DFT results

At the r2SCAN+U+rVV10 level, CdMnSnCl6 [P-31c] shows an electron effective mass m* of 1.10 m0.

At the r2SCAN+rVV10 level, K2MnHf3S8 [R3m] shows an electron effective mass m* of 0.96 m0.